According to rVV10, Hf₂ZrTiS₄Se₄ (#1) (remark: doubtful: the cell and its end members may not have kept one structure) has an energy relative to the composition-weighted average of HfZrS₂Se₂ and HfTiS₂Se₂ in their Cm forms of 4.591 meV per atom.